First-principles data

surface dissociation step CHN(CH)CH2CH2N* + * → CHN(CH)CH2CHN* + H* on Co/Si-terminated CoSi2(110) by rev-vdW-DF2 (remark: not checked against measurements) -> reaction energy (each species adsorbed separately) 0.90 eV